GGA-PBEsol predicts that AuSb$_{4}$ (C2/c) (remark: without LO-TO splitting) has a highest zone-center phonon of 146 cm-1.
r²SCAN+D3(BJ)-ATM predicts that wurtzite AlP (P63mc) (remark: without LO-TO splitting) has a highest zone-center phonon of 444 cm-1.
PET-OMat-S (machine-learned potential) predicts that Zn$_{3}$Se$_{2}$ (P4mm) (remark: without LO-TO splitting) has a highest zone-center phonon of 241 cm-1.
GGA-PBE predicts that Al$_{2}$AsSb (P3m1) (+3% uniaxial deformation along [1$\bar{1}$00]) (remark: without LO-TO splitting) has a highest zone-center phonon of 334 cm-1.
PET-OMat-S (machine-learned potential) gives WNi2Al (Fm-3m) (remark: without LO-TO splitting) a highest zone-center phonon of 296 cm-1.
bond-order (force field) predicts that hexagonal cadmium selenide (-2.4% (0001) biaxial strain) (remark: without LO-TO splitting) has a highest zone-center phonon of 237 cm-1.
MEAM (force field) predicts that hexagonal close-packed yttrium (+2.4% (0001) biaxial strain) (remark: without LO-TO splitting) has a highest zone-center phonon of 135 cm-1.
r²SCAN gives Si$_{5}$Ge$_{3}$ (P$\bar{4}$3m) (-2.25% [110] uniaxial strain, lateral dimensions fixed) (remark: without LO-TO splitting) a highest zone-center phonon of 490 cm-1.
MACE-MPA-0 (machine-learned potential) predicts that Mg$_{4}$Ta$_{2}$S$_{9}$ (P$\bar{3}$c1) (remark: without LO-TO splitting) has a highest zone-center phonon of 402 cm-1.
r²SCAN predicts that Au$_{3}$Pb (Fm$\bar{3}$m) (remark: without LO-TO splitting) has a highest zone-center phonon of 88 cm-1.
vdW-DF gives YRu$_{2}$P$_{2}$ (I4/mmm) (remark: without LO-TO splitting) a highest zone-center phonon of 393 cm-1.
GGA-PBE predicts that CuBaF$_{3}$ (Pm$\bar{3}$m) (remark: without LO-TO splitting) has a highest zone-center phonon of 344 cm-1.